Simulation summary

WMo2 (110) surface (space group I4/mmm, tetragonal), 11.1 Å film by r2SCAN meta-GGA => near-Fermi-level density of states (DOS, window half-width ≈ 0.2 eV) 0.682 states/eV per atom
SiGeC2 (110) surface (space group P4/mmm, tetragonal), 6.4 Å film by GGA-PBEsol (remark: doubtful) => near-Fermi-level density of states (DOS, window half-width ≈ 0.2 eV) 0.415 states/eV per atom
rock-salt ScS (space group Fm-3m, cubic) by DFT-LDA => near-Fermi-level density of states (DOS, window half-width ≈ 0.2 eV) 0.509 states/eV per atom, average Fermi velocity 7.459 10⁵ m/s
Ru3Co (100) surface (space group Imm2, orthorhombic), 5.3 Å film by GGA-PBE => near-Fermi-level density of states (DOS, window half-width ≈ 0.2 eV) 1.528 states/eV per atom, electron spin polarization in an energy window around E_F -9.01 %, maximum local spin moment 1.633 Bohr magnetons
Cu2As (space group P4/nmm), (100) surface, 7.5 Å film by GGA-PBEsol => near-Fermi-level density of states (DOS, window half-width ≈ 0.2 eV) 0.510 states/eV per atom
NbC, (001) surface slab, about 11 Å thick, with Mo for the outermost Nb by GGA-PBE => near-Fermi-level density of states (DOS, window half-width ≈ 0.2 eV) 0.519 states/eV per atom
bct In by optB88-vdW => near-Fermi-level density of states (DOS, window half-width ≈ 0.2 eV) 0.441 states/eV per atom, average Fermi velocity 14.96 10⁵ m/s
ThWB4 (space group Cmmm), (010) surface, 9.6 Å film by GGA-PBEsol => near-Fermi-level density of states (DOS, window half-width ≈ 0.2 eV) 0.425 states/eV per atom
ε-TaN (10-10) surface (space group P-62m, hexagonal), 15.1 Å film by r2SCAN meta-GGA => near-Fermi-level density of states (DOS, window half-width ≈ 0.2 eV) 0.301 states/eV per atom
CrGeTe2, (10-10) surface slab, about 11 Å thick (on the ordered crystal's own axes), with Se for the outermost Te by GGA-PBEsol (remark: doubtful: the cell may not be fully relaxed) => near-Fermi-level density of states (DOS, window half-width ≈ 0.2 eV) 0.362 states/eV per atom, electron spin polarization in an energy window around E_F 82.24 %, maximum local spin moment 3.560 Bohr magnetons
ZrTiNbN3 (010) surface (space group Imm2, orthorhombic), 8.9 Å film by GGA-PBE => near-Fermi-level density of states (DOS, window half-width ≈ 0.2 eV) 0.503 states/eV per atom
AgCu2Sn (space group P21/m), (010) surface, 8.9 Å film by revPBE => near-Fermi-level density of states (DOS, window half-width ≈ 0.2 eV) 0.299 states/eV per atom
AgPd2AuSn2 (10-10) surface (space group P-3m1, trigonal), 8.0 Å film by GGA-PBEsol (remark: doubtful: the cells may differ in a second way, such as a distortion that only some of them made, so their differences needn't come from the stated change) => near-Fermi-level density of states (DOS, window half-width ≈ 0.2 eV) 0.306 states/eV per atom
Mo (space group Im-3m), (110) surface, 6.7 Å film by GGA-PBE => near-Fermi-level density of states (DOS, window half-width ≈ 0.2 eV) 1.029 states/eV per atom
rock-salt ZrC by r²SCAN+rVV10 => near-Fermi-level density of states (DOS, window half-width ≈ 0.2 eV) 0.134 states/eV per atom
SrLaGe4 (11-20) surface (space group P6/mmm, hexagonal), 8.7 Å film by DFT-LDA => near-Fermi-level density of states (DOS, window half-width ≈ 0.2 eV) 0.508 states/eV per atom
L12 Pd3Fe (111) surface, 6.7 Å film by LDA (VWN) => near-Fermi-level density of states (DOS, window half-width ≈ 0.2 eV) 1.027 states/eV per atom, electron spin polarization in an energy window around E_F -48.19 %, maximum local spin moment 3.308 Bohr magnetons
Ti2GaSi (space group Pmc21, orthorhombic) by GGA-PBEsol => near-Fermi-level density of states (DOS, window half-width ≈ 0.2 eV) 0.689 states/eV per atom
TiVN2 (110) surface (space group P4/mmm, tetragonal), 10.3 Å film by DFT-LDA => near-Fermi-level density of states (DOS, window half-width ≈ 0.2 eV) 0.684 states/eV per atom
LiCdO2 (11-20) surface (space group R-3m, rhombohedral), 8.0 Å film by vdW-DF-C09 => near-Fermi-level density of states (DOS, window half-width ≈ 0.2 eV) 0.879 states/eV per atom
NiAs-type PtBi (space group P63/mmc, hexagonal) by GGA-PBEsol => near-Fermi-level density of states (DOS, window half-width ≈ 0.2 eV) 0.463 states/eV per atom
WGe2 (space group I4/mmm) by GGA-PBE => near-Fermi-level density of states (DOS, window half-width ≈ 0.2 eV) 0.299 states/eV per atom, average Fermi velocity 4.576 10⁵ m/s
NbSnS4 (space group C2/m), sheet, 2 layers by GGA-PBE => near-Fermi-level density of states (DOS, window half-width ≈ 0.2 eV) 0.429 states/eV per atom
Y2AlSnGe2 (space group C2/m), (100) surface, 20.8 Å film by AM05 => near-Fermi-level density of states (DOS, window half-width ≈ 0.2 eV) 0.427 states/eV per atom
LiBC5 (space group Amm2, orthorhombic) by GGA-PBE => near-Fermi-level density of states (DOS, window half-width ≈ 0.2 eV) 0.022 states/eV per atom
MnCoB2 (100) surface (space group Pmn21, orthorhombic), 7.5 Å film by GGA-PBEsol => near-Fermi-level density of states (DOS, window half-width ≈ 0.2 eV) 0.473 states/eV per atom, electron spin polarization in an energy window around E_F -55.73 %, maximum local spin moment 2.561 Bohr magnetons
HfTi2N3 (space group P-3m1) by GGA-PBEsol => near-Fermi-level density of states (DOS, window half-width ≈ 0.2 eV) 0.346 states/eV per atom, shear modulus (VRH average) 185.1 GPa, Young's modulus E in the Hill approximation 456.5 GPa, elastic stiffness c11 516.8 GPa, elastic stiffness c12 141.8 GPa, elastic stiffness c13 190.6 GPa
TiN (001) surface, 8.4 Å film by DFT-LDA => near-Fermi-level density of states (DOS, window half-width ≈ 0.2 eV) 0.517 states/eV per atom
BaAg2Ga (11-20) surface (space group R-3m, rhombohedral), 4.6 Å film by GGA-PBEsol => near-Fermi-level density of states (DOS, window half-width ≈ 0.2 eV) 0.819 states/eV per atom
CsCl-type AgCd (110) surface, 4.7 Å film by r2SCAN meta-GGA (remark: doubtful) => near-Fermi-level density of states (DOS, window half-width ≈ 0.2 eV) 0.467 states/eV per atom
CoNi2Al3 (010) surface (space group Cmmm, orthorhombic), 18.4 Å film by GGA-PBE => near-Fermi-level density of states (DOS, window half-width ≈ 0.2 eV) 0.571 states/eV per atom, electron spin polarization in an energy window around E_F -3.47 %, maximum local spin moment 0.355 Bohr magnetons
Pd, (10-10) surface slab, about 9 Å thick, with Co for the outermost Pd by GGA-PBE => near-Fermi-level density of states (DOS, window half-width ≈ 0.2 eV) 1.554 states/eV per atom, electron spin polarization in an energy window around E_F -77.35 %, maximum local spin moment 2.053 Bohr magnetons